DFT results

* calcium zirconate (CaZrO₃) (R-3): HSE06+BSE binding energy of the lowest direct exciton 1.026 eV, energy of the lowest bright exciton 5.542 eV, refractive index at 589 nm with excitons 2.051 [measured: CaZrO3 (orthorhombic perovskite, Pnma): refractive index = 2.05 (at 589 nm, least principal value)]
* magnesium cyanamide (MgCN₂) (Pnma), pressure: 1.5 GPa: HSE06+BSE binding energy of the lowest direct exciton 1.237 eV, energy of the lowest bright exciton 4.981 eV, refractive index at 589 nm with excitons 1.909
* AlGa₂NO₇ (Cm): HSE06+BSE binding energy of the lowest direct exciton 3.003 eV, energy of the lowest bright exciton 3.294 eV
* Ba₃HfO₉TiZr (P3m1), +2% (0001) biaxial strain, out-of-plane dimension fixed: HSE06+BSE binding energy of the lowest direct exciton 0.797 eV, refractive index at 589 nm with excitons 2.240
* gallium tantalate (GaTaO₄) (Cmmm), uniaxial ε_[100] = +3%, ε⊥ = 0: G0W0+BSE binding energy of the lowest direct exciton 0.434 eV, refractive index at 589 nm with excitons 2.264
* ILi₆O₅P (F-43m), same cell size and shape as Li₆PO₅Br: HSE06+BSE binding energy of the lowest direct exciton 0.740 eV, energy of the lowest bright exciton 6.494 eV, refractive index at 589 nm with excitons 1.862
* M-type lutetium tantalate, -0.8% equibiaxial strain in (001): HSE06+BSE (remark: doubtful) binding energy of the lowest direct exciton 0.772 eV, energy of the lowest bright exciton 5.262 eV, refractive index at 589 nm with excitons 2.193
* ferroelectric LiTaO3 (R3c), -3% uniaxial strain along [0001]: HSE06+BSE binding energy of the lowest direct exciton 0.588 eV, energy of the lowest bright exciton 4.443 eV, refractive index at 589 nm with excitons 2.381 [measured: unstrained LiTaO3 (R3c): refractive index = 2.18]
* ZnMoO4 (P2/c): HSE06+BSE binding energy of the lowest direct exciton 0.503 eV, energy of the lowest bright exciton 3.285 eV, refractive index at 589 nm with excitons 2.420
* RbY2InS4 (P-6m2), +2% biaxial strain in the (11-20) plane: HSE06+BSE binding energy of the lowest direct exciton 0.395 eV, energy of the lowest bright exciton 2.634 eV, refractive index at 589 nm with excitons 2.822
* CaCl₂N₂ (C2/m), +0.8% equibiaxial strain in (001): G0W0+BSE (remark: doubtful: the result may have an error that comes from the set-up or the analysis) binding energy of the lowest direct exciton 3.858 eV
* cesium hydride (CsH) (P6₃/mmc): HSE06+BSE binding energy of the lowest direct exciton 0.569 eV, energy of the lowest bright exciton 2.512 eV
* BrCl₂In (P1): HSE06+BSE binding energy of the lowest direct exciton 1.260 eV, energy of the lowest bright exciton 3.526 eV, refractive index at 589 nm with excitons 2.018
* xenon (Xe) (P6₃/mmc), pressure: 3 GPa: HSE06+BSE binding energy of the lowest direct exciton 0.650 eV, energy of the lowest bright exciton 6.962 eV, refractive index at 589 nm with excitons 1.837 [measured: Xe (solid, Fm-3m) at ambient pressure: exciton binding energy = 1 eV (single crystal, n=1 Frenkel exciton), refractive index = 1.485 (at 589 nm, 80 K)]
* HKO (P2₁): HSE06+BSE binding energy of the lowest direct exciton 1.004 eV, refractive index at 589 nm with excitons 1.697 [measured: HKO (P21/m): refractive index = 1.497 (at 589 nm, greatest principal value)]
* N (C2221), at 3 GPa: HSE06+BSE binding energy of the lowest direct exciton 5.217 eV, energy of the lowest bright exciton 7.542 eV, refractive index at 589 nm with excitons 1.497 [measured: N2 (solid) at ambient pressure: refractive index = 1.22 (at 488 nm, 60 K)]
* silica (SiO₂) (Pna2₁): HSE06+BSE binding energy of the lowest direct exciton 1.328 eV, refractive index at 589 nm with excitons 1.549 [measured: SiO2 (quartz, P3121): refractive index = 1.552 (single crystal, at 515 nm); SiO2 (α-quartz, P3121): exciton binding energy = 0.6 eV (single crystal, approximate, absorption edge minus first exciton peak)]
* F₄FeLi (Cmmm), uniaxially strained by +1.6% along [100]: HSE06+BSE binding energy of the lowest direct exciton 1.893 eV, energy of the lowest bright exciton 2.732 eV, refractive index at 589 nm with excitons 1.675
* Br₂H₅N (Imm2), pressure: 6 GPa: HSE06+BSE binding energy of the lowest direct exciton 0.981 eV, energy of the lowest bright exciton 5.326 eV, refractive index at 589 nm with excitons 1.949
* LiNaO₄SiSr (I-4), -2% equibiaxial strain in (001): G0W0+BSE binding energy of the lowest direct exciton 0.762 eV, refractive index at 589 nm with excitons 1.746
* BiCl₆InNa₂ (R3): HSE06+BSE binding energy of the lowest direct exciton 0.900 eV, energy of the lowest bright exciton 2.976 eV, refractive index at 589 nm with excitons 2.293
* SrSnO3 (R-3): G0W0+BSE binding energy of the lowest direct exciton 0.662 eV, refractive index at 589 nm with excitons 1.896
* sodium cadmium phosphate (NaCdPO₄) (I-4): HSE06+BSE binding energy of the lowest direct exciton 1.208 eV, energy of the lowest bright exciton 4.499 eV, refractive index at 589 nm with excitons 1.669
* CaCl₄K₂ (C2/m), +2% equibiaxial strain in (010): HSE06+BSE binding energy of the lowest direct exciton 1.085 eV, energy of the lowest bright exciton 5.325 eV, refractive index at 589 nm with excitons 1.744